Simulation summary

LDA predicts that Sn5S7 (space group P-3m1) (remark: doubtful: it includes the strain energy of another functional's geometry) has an E_form of -0.62 eV atom⁻¹.
HSE06 predicts that tetragonal scheelite lutetium niobate (remark: doubtful: two programs disagree under PBEsol) has an E_form of -3.31 eV atom⁻¹.
r2SCAN gives Co2Sn3Pb (space group Pn-3m, no. 224) an E_form of 0.16 eV atom⁻¹.
HSE06+D3(BJ) gives C5H4F2OS2 (space group C2/c) an E_form of -0.45 eV atom⁻¹.
PBEsol gives NiAu2CuSn4 (space group C2/m, no. 12) an E_form of -0.22 eV atom⁻¹.
PET-MAD-S 1.6 (machine-learned potential) predicts that Mg3CdZn2Te6 (space group Cm) has an E_form of -0.83 eV atom⁻¹.
WC predicts that Ni2GaS3 (space group Cc) (remark: doubtful: it includes the strain energy of another functional's geometry) has an E_form of -0.55 eV atom⁻¹.
r2SCAN predicts that Ba2SnI6 (space group R-3m) (remark: doubtful: it includes the strain energy of another functional's geometry) has an E_form of -1.66 eV atom⁻¹.
rVV10 predicts that Ni2Ga2Se5 (space group P-3m1, no. 164) has an E_form of -0.36 eV atom⁻¹.
HSE06 predicts that Mg2Y3In (space group P-3m1, no. 164) (remark: doubtful: it includes the strain energy of another functional's geometry) has an E_form of -0.35 eV atom⁻¹.
HSE06 predicts that CaCrIrGe2 (space group I-4m2) (remark: doubtful: it includes the strain energy of another functional's geometry) has an E_form of -0.54 eV atom⁻¹.
PBEsol gives CaCuOS (space group P63mc, no. 186) an E_form of -1.53 eV atom⁻¹.
HSE06 gives Lu2Pt2In (space group P4/mbm, no. 127) an E_form of -1.22 eV atom⁻¹.
r2SCAN gives Ge7S5Se2 (space group R-3m, no. 166) an E_form of -0.14 eV atom⁻¹.
rSCAN predicts that LiNbRhAl (space group F-43m, no. 216) has an E_form of -0.60 eV atom⁻¹.
MACE-MPA-0 (machine-learned potential) gives CsMg4PAs2 (space group P4/mmm, no. 123) an E_form of -0.63 eV atom⁻¹.